Calculated properties

Q: What does DFT (PBE) give for Ru2CoNiSi8 (space group P4mm) (at 3 GPa)?
A: The lattice parameter along the a axis is 3.766 Å, the unit-cell parameter c is 11.71 Å, the mass density is 5.445 g cm⁻³, the average nearest-neighbor distance is 2.357 Å, the distance from silicon to the closest atom in its first coordination shell is 2.290 Å and the maximum first-shell bond length around silicon is 2.745 Å.

Task: estimate the DFT (PBE) result for Cu3Al3N2F6 (space group P-4m2) (at 8 GPa).
Answer: lattice parameter along the a axis 3.868 Å, unit-cell parameter c 9.440 Å, mass density 4.862 g cm⁻³ and average nearest-neighbor distance 1.936 Å

Task: estimate the DFT (PBE) result for Si4Ge3C (space group P-43m, No. 215) (-1.5% uniaxial strain along [111]).
Answer: lattice parameter along the a axis 5.282 Å, mass density 3.857 g cm⁻³, average nearest-neighbor distance 2.156 Å, distance from carbon to the closest atom in its first coordination shell 2.014 Å, maximum first-shell bond length around carbon 2.031 Å and average transverse strain 0.276 %

Task: estimate the DFT (PBE) result for MgRu6As2P2 (space group Amm2, No. 38) (+2% biaxial strain in the (001) plane).
Answer: lattice parameter along the a axis 3.708 Å, unit-cell parameter b 7.203 Å, unit-cell parameter c 12.23 Å, mass density 8.566 g cm⁻³, average nearest-neighbor distance 2.444 Å and distance from magnesium to the closest atom in its first coordination shell 2.826 Å

Task: estimate the r2SCAN meta-GGA result for Nb6PtAu (space group Pm-3).
Answer: lattice parameter along the a axis 5.191 Å, mass density 11.27 g cm⁻³, average nearest-neighbor distance 2.639 Å, distance from platinum to the closest atom in its first coordination shell 2.892 Å and maximum first-shell bond length around platinum 2.892 Å

Task: estimate the rev-vdW-DF2 result for PtPdSe3S (space group P21) (+3% uniaxial strain along [010]).
Answer: lattice parameter along the a axis 5.807 Å, unit-cell parameter b 5.848 Å, unit-cell parameter c 7.699 Å, mass density 7.248 g cm⁻³, average nearest-neighbor distance 2.384 Å and distance from palladium to the closest atom in its first coordination shell 2.440 Å

Q: What does r2SCAN meta-GGA give for a 2D slab of MoSSe?
A: The lattice parameter along the a axis is 6.498 Å, the unit-cell parameter b is 11.25 Å, the average nearest-neighbor distance is 2.445 Å, the z_max − z_min of the atomic positions is 3.380 Å, the distance from selenium to the closest atom in its first coordination shell is 2.520 Å and the maximum first-shell bond length around selenium is 2.536 Å.

Q: What does DFT (PBEsol) give for ScGaSi2O7 (space group C2) (at 5 GPa)?
A: The lattice parameter along the a axis is 6.287 Å, the unit-cell parameter b is 8.195 Å, the unit-cell parameter c is 4.610 Å, the mass density is 4.038 g cm⁻³, the average nearest-neighbor distance is 1.696 Å and the distance from gallium to the closest atom in its first coordination shell is 1.950 Å.